DFT-HSE06 run on CsCl-type nickel beryllide (remark: not checked against measurements; the lattice has imaginary phonons at 295 K in one or more functionals) finished: ballistic conductance per area (across the (001) plane) = 0.881 ×10¹⁵ S/m², ballistic conductance per area (across the (110) plane) = 0.814 ×10¹⁵ S/m², ballistic conductance per area (across the (111) plane) = 0.820 ×10¹⁵ S/m², ballistic conductance per area (mean over all planes) = 0.833 ×10¹⁵ S/m²